Computed values

(0001) surface of β-Si3N4 with NH2 and NH coverages of 6.0 and 6.0 nm⁻², surface N atom (bonded to 3 H and Si; donating an H bond to Cl, donating an H bond to N; level with the adsorbate-free surface's top heavy atom) beside reacted HCl (split into Cl (with no bond to the surface) and H (on N)), coverage 0.67 × 10¹⁴ cm⁻² by PBEsol ΔSCF on r²SCAN+rVV10 geometries (remark: its lab check passed, but had no case like this; other products may be lower) -> N 1s binding energy (referenced to the vacuum level of the adsorbate-free surface, calibrated to one measured line) 404.54 eV, N 1s binding energy shift relative to the substrate peak 3.99 eV
gaseous bis(diethylamino)silane (SiH2(NEt2)2), N atom (bonded to 2 C and Si; one of 2 alike), isolated molecule by HSE06 ΔSCF on r²SCAN+rVV10 geometries -> N 1s binding energy (referenced to the vacuum level, calibrated to one measured line) 403.56 eV, N 1s chemical shift referenced to the nitrogen atom bonded to 3 H in the free NH3 molecule -1.96 eV
hydroxylated monoclinic ZrO2(-111) surface (4.5 bridging OH/nm²), N atom (in C4H12NSi; bonded to 2 C and Si, and to Zr of the surface) of the adsorbed product of the step O-H* + SiH2(NEt2)2 → O-SiH2(NEt2)* + HNEt2, coverage 0.75 × 10¹⁴ cm⁻² by PBEsol ΔSCF on r²SCAN+rVV10 geometries (remark: its lab check passed, but had no case like this; the product may have lower forms) -> N 1s binding energy (referenced to the vacuum level of the adsorbate-free surface, calibrated to one measured line) 403.67 eV
unpassivated silicon (100) in the p(2×2) tilted-dimer structure, N atom (bonded to H and 2 C) of intact adsorbed pyrrole, coverage 0.85 × 10¹⁴ cm⁻² by PBEsol ΔSCF on r²SCAN+rVV10 geometries -> N 1s binding energy (referenced to the vacuum level of the adsorbate-free surface, calibrated to one measured line) 403.70 eV
TiN(001)/a-HfO2/TiN(001) stack with 5.2 extra O atoms per nm², added N atom (bonded to 1 Ti at 1.74 Å and 2 Hf at 2.14 to 2.75 Å; 2.1 Å into the amorphous HfO2 from the electrode's outer plane) at N on O's site (2.1 Å into the amorphous HfO2 from the electrode's outer plane) in a stack by r²SCAN ΔSCF (remark: atoms' shifts narrowly missed their lab check; one small model of the interface; the stack has a lower, rebuilt form) -> N 1s core-level binding energy referenced to E_F and calibrated against one experimental peak 395.08 eV, N 1s binding energy shift with respect to the average peak position within the electrode without the defect -2.21 eV
pristine AlN (10-10) facet, surface N atom (bonded to 4 Al; 0.1 Å below the adsorbate-free surface's top heavy atom) beside reacted SF6 (split into F3S (on N) and 3 × F (on Al)), coverage 1.08 × 10¹⁴ cm⁻² by HSE06 ΔSCF on r²SCAN+rVV10 geometries (remark: its lab check passed, but had no case like this; other products may be lower) -> N 1s binding energy (referenced to the vacuum level of the adsorbate-free surface, calibrated to one measured line) 400.92 eV, N 1s binding energy shift relative to the substrate peak -0.20 eV
gaseous 4-methylamino-3-penten-2-one (Hacnac), N atom (bonded to H and 2 C; donating an H bond to O), molecule in isolation by HSE06 ΔSCF on r²SCAN+rVV10 geometries -> N 1s binding energy (referenced to the vacuum level, calibrated to one measured line) 405.05 eV, N 1s chemical shift referenced to the nitrogen atom bonded to 3 H in the free NH3 molecule -0.47 eV
TiN(001)/a-SiO2/TiN(001) stack with 1.7 extra O atoms per nm², N atom (bonded to 6 Ti at 2.01 to 2.13 Å; 3.0 Å from the defect's centre; 4.2 Å into the electrode from the electrode's outer plane) at an N vacancy (4.2 Å into the electrode from the electrode's outer plane) in a stack by r²SCAN ΔSCF (remark: atoms' shifts narrowly missed their lab check; one small model of the interface) -> N 1s core-level binding energy referenced to E_F and calibrated against one experimental peak 397.39 eV, N 1s binding energy shift with respect to the average peak position within the electrode without the defect 0.17 eV